* m-HfO2, Sc-Y pair (ScHf–YHf), charge 0, atom: Y with 7 O at 2.17 to 2.36 Å, part of the defect: r2SCAN ΔSCF (remark: such values missed their lab check, which had only other elements) Y 3d BE shift referenced to the yttrium-on-hafnium defect with charge -1 0.37 eV, initial-state component of the Y 3d XPS chemical shift, referenced to yttrium substituting for hafnium in the -1 charge state 0.37 eV, final-state relaxation contribution to the Y 3d BE shift (reference: Y on the Hf sublattice at charge -1) 0.00 eV
* alpha-Al2O3 (R-3c, #167), Ca-Y pair (CaAl–YAl), charge -1, atom: Y with 9 O at 2.04 to 3.07 Å, part of the defect: HSE06 ΔSCF on r2SCAN geometries (remark: such values missed their lab check, which had only other elements) Y 3d BE shift referenced to the yttrium-on-aluminum defect with charge 0 -0.46 eV